Computed values

PET-OMat-S (machine-learned potential) gives a sheet of CdF₂ (cadmium fluoride) (uniaxial ε = +3.2% along the shortest lattice translation) (remark: without LO-TO splitting) a highest Γ-point phonon frequency of 296 cm-1.